First-principles data

Mn(NH<sub>3</sub>)<sub>2</sub>Cl<sub>2</sub> (space group No. 12) was studied in r2SCAN+U+rVV10, where its net magnetic moment μ equals 0.00 Bohr magnetons per atom.